Calculated properties

| Crystal | Symmetry | System | Theory | Result |
|---|---|---|---|---|
| monoclinic Ga4AlP5 | Cm | - | DFT (PBE) | cell length a 12.91 Å; b lattice parameter 3.894 Å; c lattice constant 9.534 Å; crystallographic density D_x 3.669 g/cm³; mean nearest-neighbor separation 2.382 Å; interaxial angle β in the conventional cell 119.5 degrees |
| FeI2 | - | sheet | DFT (PBE) | vacuum work function 4.88 eV |